PBEsol+DMFT predicts that the (001) surface plane of monoclinic Ti2Cr2C3 (space group C2/m) (slab thickness = 4.8 Å) has a mass enhancement of the quasiparticles of 1.396.
r2SCAN meta-GGA gives the (100) surface plane of tetragonal PdPb2 (space group I4/mcm) (slab thickness = 17.2 Å) a work function of 3.9 eV.